{"formula": "ZrWN2", "sg": "R-3m", "xc": "SCAN", "D(E) averaged from about 0.2 eV below to about 0.2 eV above E_F [states/eV per atom]": 0.450, "mean Fermi velocity ⟨v_F⟩ [10⁵ m/s]": 6.102}